DFT (r2SCAN) gives Mg4ZnGa (P4/mmm) (+3% uniaxial strain along [100]) a volume per atom of 19.7 Å3/atom.

DFT (r2SCAN) gives LaGa6Al (P4/mmm) (+1% uniaxial strain along [110]) a volume per atom of 19.9 Å3/atom.

PET-MAD-S 1.6+D3(BJ) (machine-learned potential) gives Hf3S5Te (P31m) a volume per atom of 24.0 Å3/atom.

TM gives Ta4AuC2As (P-6m2) (-0.8% biaxial strain in the (0001) plane) a volume per atom of 14.2 Å3/atom.

r2SCAN+rVV10 gives GaAl3N2Sb2 (Pm) a volume per atom of 18.5 Å3/atom.

vdW-DF3-opt2 predicts that C14H14N4S4 (P-1) has a volume per atom of 10.7 Å3/atom.

DFT (PBEsol) gives Ag3NbO4 (I-42m) a volume per atom of 15.8 Å3/atom.

DFT (r2SCAN) predicts that Co3Ga (Cmcm) (no spin) has a volume per atom of 10.8 Å3/atom.

AM05 predicts that Sn4Si9C (Cm) (+1.6% uniaxial strain along [001]) has a volume per atom of 21.6 Å3/atom.

DFT (r2SCAN) predicts that Cu7PtAu (Imm2) (+0.8% biaxial strain in the (100) plane) has a volume per atom of 12.8 Å3/atom.

SCAN predicts that BaCaZr2O6 (Amm2) has a volume per atom of 14.4 Å3/atom.

DFT (r2SCAN) predicts that TiCoCuAl (F-43m) has a volume per atom of 12.7 Å3/atom.